Relaxed structures from a DFT study of these cases:
- the Mg-N pair (Mg on Mo's site and interstitial N) in Mo (Im-3m); 108-site supercell
- Mg on Mo's site in Mo (Im-3m); 108-site supercell
- interstitial N in Mo (Im-3m); 108-site supercell

They can include metastable forms, forms that only their symmetry keeps from distorting, and reference structures, such as a clean host or a free molecule. Many lattices were held, and may come from another functional. Learned potentials proposed many of the starting structures, and made any amorphous part.

A supercell with Mg in place of Mo and interstitial N (1 Mg, 107 Mo and 1 N atoms), relaxed in r2SCAN:
109
Lattice="0 -9.4647 -9.4647 9.4647 -9.4647 0 -9.4647 -9.4647 0" pbc="T T T"
Mo -3.117 -25.223 -9.427
Mo -0.038 -25.223 -9.427
N -1.577 -25.207 -7.887
Mo 1.571 -23.626 -7.887
Mg -1.577 -23.3 -7.887
Mo -4.744 -20.483 -7.887
Mo -1.577 -20.47 -7.887
Mo 1.589 -20.483 -7.887
Mo 4.729 -20.528 -7.887
Mo 7.887 -17.67 -7.887
Mo -7.888 -17.372 -7.887
Mo 4.733 -17.372 -7.887
Mo -4.74 -17.346 -7.887
Mo -1.577 -17.348 -7.887
Mo 1.585 -17.346 -7.887
Mo -4.742 -14.207 -7.887
Mo -1.577 -14.23 -7.887
Mo 1.587 -14.207 -7.887
Mo 4.739 -14.162 -7.887
Mo -1.577 -11.148 -7.887
Mo 1.581 -11.063 -7.887
Mo -0.038 -25.223 -6.348
Mo 0.054 -22.012 -6.256
Mo -6.307 -18.925 -6.311
Mo -3.157 -18.9 -6.308
Mo 0.002 -18.9 -6.308
Mo 3.153 -18.925 -6.311
Mo -6.328 -15.772 -6.31
Mo -3.161 -15.771 -6.303
Mo 0.006 -15.771 -6.303
Mo 3.173 -15.772 -6.31
Mo 6.348 -15.758 -6.348
Mo -6.3 -12.618 -6.308
Mo -3.157 -12.641 -6.308
Mo 0.002 -12.641 -6.308
Mo 3.145 -12.618 -6.308
Mo 6.256 -12.548 -6.256
Mo -3.176 -9.508 -6.289
Mo 0.021 -9.508 -6.289
Mo -1.577 -20.483 -4.721
Mo 1.579 -20.501 -4.73
Mo -4.741 -17.353 -4.724
Mo 1.586 -17.353 -4.724
Mo -1.577 -17.346 -4.725
Mo 4.742 -17.34 -4.742
Mo -7.889 -14.199 -4.735
Mo -4.738 -14.204 -4.727
Mo -1.577 -14.207 -4.723
Mo 1.583 -14.204 -4.727
Mo 4.735 -14.199 -4.735
Mo 7.887 -14.162 -4.739
Mo -1.577 -11.063 -4.729
Mo -4.743 -11.045 -4.722
Mo 1.588 -11.045 -4.722
Mo 4.73 -11.037 -4.73
Mo -1.577 -7.907 -4.733
Mo 1.568 -7.876 -4.742
Mo -3.154 -18.925 -3.157
Mo -0.001 -18.925 -3.157
Mo 3.155 -18.919 -3.155
Mo -6.31 -15.765 -3.155
Mo 3.155 -15.765 -3.155
Mo 6.31 -15.772 -3.173
Mo -6.31 -12.615 -3.155
Mo -3.157 -12.618 -3.165
Mo 0.002 -12.618 -3.165
Mo 3.155 -12.615 -3.155
Mo -3.154 -9.46 -3.153
Mo -0.001 -9.46 -3.153
Mo 3.155 -9.454 -3.155
Mo -0.001 -6.307 -3.173
Mo -3.154 -15.772 -3.137
Mo -0.001 -15.772 -3.137
Mo 6.308 -12.618 -3.145
Mo 0.002 -3.153 -3.145
Mo -1.577 -17.372 -1.576
Mo 1.568 -17.34 -1.568
Mo -4.73 -14.199 -1.575
Mo -1.577 -14.162 -1.571
Mo 1.575 -14.199 -1.575
Mo 4.727 -14.204 -1.583
Mo 7.887 -11.063 -1.581
Mo -7.876 -11.045 -1.588
Mo -4.734 -11.037 -1.579
Mo -1.577 -11.019 -1.589
Mo 1.579 -11.037 -1.579
Mo 4.722 -11.045 -1.588
Mo -4.741 -7.888 -1.586
Mo -1.577 -7.881 -1.585
Mo 1.586 -7.888 -1.586
Mo 4.742 -7.876 -1.568
Mo -1.577 -4.742 -1.587
Mo 1.583 -4.74 -1.583
Mo -3.209 -12.548 -0.054
Mo 0.054 -12.548 -0.054
Mo 3.137 -15.772 0.001
Mo 3.165 -12.618 -0.002
Mo -6.307 -9.46 0.001
Mo 3.153 -9.46 0.001
Mo 6.289 -9.508 -0.021
Mo -3.157 -9.435 -0.002
Mo 0.002 -9.435 -0.002
Mo -3.161 -6.307 -0.006
Mo 0.006 -6.307 -0.006
Mo 3.173 -6.307 0.001
Mo -3.157 -3.177 -0.002
Mo 0.002 -3.177 -0.002
Mo 3.145 -3.153 -0.002
Mo 0.021 -0.044 -0.021

A supercell with Mg in place of Mo and interstitial N (1 Mg, 107 Mo and 1 N atoms), relaxed in r2SCAN:
109
Lattice="0 -9.4647 -9.4647 9.4647 -9.4647 0 -9.4647 -9.4647 0" pbc="T T T"
Mo 3.155 -22.082 -9.458
Mo -6.316 -18.935 -9.455
Mo -3.156 -18.93 -9.456
Mo 0.002 -18.929 -9.458
Mo 3.15 -18.934 -9.461
Mo -6.311 -15.776 -9.456
Mo 0.009 -15.775 -9.455
Mo -3.155 -12.61 -9.455
Mo 0.004 -12.616 -9.458
Mo 3.149 -12.622 -9.461
Mo -0.002 -9.471 -9.461
Mo -3.153 -15.773 -9.435
Mg -1.617 -23.701 -7.887
Mo 1.539 -23.665 -7.887
Mo -4.733 -20.52 -7.887
Mo -1.581 -20.545 -7.887
Mo 1.58 -20.505 -7.887
Mo 4.732 -20.486 -7.887
Mo -7.9 -17.352 -7.887
Mo -4.738 -17.358 -7.887
Mo -1.57 -17.363 -7.887
Mo 1.598 -17.352 -7.887
Mo 4.758 -17.326 -7.887
Mo 7.867 -17.313 -7.887
N 6.254 -15.831 -7.887
Mo -4.744 -14.19 -7.887
Mo -1.573 -14.192 -7.887
Mo 1.595 -14.197 -7.887
Mo 4.771 -14.218 -7.887
Mo -1.578 -11.024 -7.887
Mo 1.578 -11.042 -7.887
Mo 0.019 -22.065 -6.284
Mo 3.155 -22.082 -6.317
Mo -3.156 -18.93 -6.319
Mo 0.002 -18.929 -6.317
Mo 3.15 -18.934 -6.313
Mo -6.311 -15.776 -6.319
Mo -3.153 -15.773 -6.34
Mo 0.009 -15.775 -6.32
Mo 3.148 -15.773 -6.282
Mo -3.155 -12.61 -6.32
Mo 0.004 -12.616 -6.316
Mo 3.149 -12.622 -6.314
Mo 6.277 -12.591 -6.259
Mo -3.154 -9.472 -6.282
Mo -0.002 -9.471 -6.314
Mo 3.149 -9.47 -6.319
Mo 0.029 -6.342 -6.259
Mo 6.296 -15.788 -5.962
Mo -4.741 -17.36 -4.753
Mo -1.573 -17.356 -4.757
Mo -4.737 -14.193 -4.757
Mo -1.573 -14.193 -4.758
Mo -1.573 -20.501 -4.729
Mo 1.571 -20.513 -4.739
Mo 1.579 -17.361 -4.73
Mo 4.715 -17.369 -4.689
Mo -7.881 -14.192 -4.729
Mo 1.577 -14.193 -4.735
Mo 4.71 -14.176 -4.679
Mo 7.908 -14.176 -4.695
Mo -4.741 -11.041 -4.73
Mo -1.574 -11.043 -4.735
Mo 1.583 -11.036 -4.727
Mo 4.736 -11.043 -4.737
Mo -1.557 -7.91 -4.679
Mo 1.577 -7.883 -4.737
Mo -3.155 -15.775 -3.268
Mo -3.15 -18.937 -3.177
Mo 0.004 -18.939 -3.164
Mo -6.317 -15.769 -3.177
Mo 0.005 -15.776 -3.184
Mo -6.319 -12.615 -3.164
Mo -3.156 -12.615 -3.184
Mo 0.001 -12.618 -3.168
Mo 3.147 -9.472 -3.163
Mo 3.147 -15.769 -3.132
Mo 3.145 -12.615 -3.145
Mo 6.309 -12.615 -3.126
Mo -6.317 -9.472 -3.147
Mo -3.15 -9.472 -3.132
Mo 0.004 -9.474 -3.145
Mo 0.005 -6.311 -3.126
Mo 0.001 -3.154 -3.142
Mo -3.155 -6.31 -3.042
Mo -1.557 -17.374 -1.631
Mo 1.577 -17.348 -1.572
Mo -4.755 -14.176 -1.631
Mo -1.556 -14.176 -1.615
Mo 1.583 -14.192 -1.581
Mo 4.728 -14.193 -1.553
Mo -7.881 -11.036 -1.583
Mo -4.729 -11.043 -1.572
Mo -1.573 -11.036 -1.581
Mo 1.571 -11.049 -1.571
Mo 4.724 -11.041 -1.58
Mo 7.891 -11.043 -1.575
Mo -4.741 -7.896 -1.557
Mo -1.573 -7.891 -1.553
Mo 1.579 -7.896 -1.58
Mo 4.715 -7.905 -1.621
Mo -1.573 -4.728 -1.552
Mo 1.577 -4.729 -1.575
Mo -3.168 -15.788 -0.347
Mo 0.029 -15.807 -0.05
Mo -3.187 -12.591 -0.05
Mo 0.019 -12.601 -0.026
Mo 6.311 -9.472 -0.027
Mo 3.148 -6.309 -0.027

A supercell with Mg in place of Mo and interstitial N (1 Mg, 107 Mo and 1 N atoms), relaxed in r2SCAN:
109
Lattice="0 -9.4647 -9.4647 9.4647 -9.4647 0 -9.4647 -9.4647 0" pbc="T T T"
Mo -6.307 -18.933 -9.459
Mo 3.152 -18.933 -9.459
Mo -6.306 -15.771 -9.461
Mo 3.151 -15.771 -9.461
Mo -3.157 -12.624 -9.461
Mo 0.002 -12.624 -9.461
Mo -3.158 -18.93 -9.437
Mo 0.003 -18.93 -9.437
Mo -3.159 -15.77 -9.437
Mo 0.004 -15.77 -9.437
Mo 7.887 -17.334 -8.259
Mg -1.577 -23.667 -7.9
Mo 1.545 -23.663 -7.884
Mo -4.743 -20.508 -7.883
Mo -1.577 -20.545 -7.878
Mo 1.588 -20.508 -7.883
Mo 4.738 -20.503 -7.884
Mo -7.883 -17.355 -7.917
Mo -4.742 -17.352 -7.879
Mo -1.577 -17.356 -7.857
Mo 1.587 -17.352 -7.879
Mo 4.728 -17.355 -7.917
Mo -4.745 -14.191 -7.88
Mo -1.577 -14.186 -7.878
Mo 1.59 -14.191 -7.88
Mo 4.765 -14.199 -7.884
Mo -1.577 -11.043 -7.913
Mo 1.572 -11.038 -7.884
Mo 0.026 -22.076 -6.278
Mo -3.162 -18.932 -6.311
Mo 0.007 -18.932 -6.311
Mo 3.172 -18.926 -6.314
N 7.887 -17.334 -6.321
Mo -6.327 -15.774 -6.31
Mo -3.162 -15.767 -6.312
Mo 0.007 -15.767 -6.312
Mo 3.172 -15.774 -6.31
Mo 6.314 -15.842 -6.273
Mo -6.303 -12.62 -6.31
Mo -3.152 -12.602 -6.311
Mo -0.003 -12.602 -6.311
Mo 3.148 -12.62 -6.31
Mo 6.284 -12.611 -6.278
Mo 3.138 -9.461 -6.314
Mo -3.124 -9.438 -6.311
Mo -0.031 -9.438 -6.311
Mo -0.004 -6.377 -6.273
Mo -1.577 -17.351 -4.767
Mo -1.577 -20.511 -4.737
Mo 1.579 -20.515 -4.743
Mo -4.746 -17.355 -4.74
Mo 1.591 -17.355 -4.74
Mo 4.737 -17.344 -4.713
Mo -7.889 -14.197 -4.729
Mo -4.74 -14.19 -4.74
Mo -1.577 -14.187 -4.737
Mo 1.585 -14.19 -4.74
Mo 4.734 -14.197 -4.729
Mo 7.887 -14.187 -4.724
Mo 4.731 -11.05 -4.743
Mo -4.731 -11.032 -4.733
Mo -1.577 -11.042 -4.71
Mo 1.577 -11.032 -4.733
Mo 1.572 -7.879 -4.713
Mo -1.577 -7.883 -4.381
Mo -3.156 -18.935 -3.183
Mo 0.001 -18.935 -3.183
Mo -6.308 -15.766 -3.157
Mo -3.158 -15.77 -3.189
Mo 0.003 -15.77 -3.189
Mo 3.153 -15.766 -3.157
Mo -6.309 -12.623 -3.153
Mo -3.159 -12.623 -3.165
Mo 0.004 -12.623 -3.165
Mo 3.154 -12.623 -3.153
Mo -6.311 -9.468 -3.156
Mo 3.156 -9.468 -3.156
Mo 6.306 -12.618 -3.147
Mo -3.172 -9.488 -3.1
Mo 0.017 -9.488 -3.1
Mo -3.175 -6.288 -3.096
Mo 0.02 -6.288 -3.096
Mo 0.003 -3.154 -3.147
Mo -1.577 -17.356 -1.705
Mo 1.581 -17.348 -1.601
Mo -4.743 -14.19 -1.591
Mo -1.577 -14.189 -1.575
Mo 1.588 -14.19 -1.591
Mo 4.724 -14.188 -1.566
Mo -4.735 -11.053 -1.565
Mo 1.58 -11.053 -1.565
Mo 7.887 -11.05 -1.599
Mo -7.874 -11.045 -1.591
Mo -1.577 -11.046 -1.559
Mo 4.719 -11.045 -1.591
Mo -4.742 -7.892 -1.559
Mo 1.587 -7.892 -1.559
Mo 4.729 -7.884 -1.601
Mo -1.577 -4.726 -1.555
Mo 1.586 -4.724 -1.566
Mo -1.577 -7.888 -1.46
Mo 0.02 -18.958 -0.054
Mo -3.198 -15.781 -0.081
Mo 0.043 -15.781 -0.081
Mo 6.289 -9.493 -0.054
Mo -3.186 -12.597 -0.027
Mo 0.031 -12.597 -0.027
Mo 3.162 -12.621 0.001
Mo 3.148 -3.156 0.001
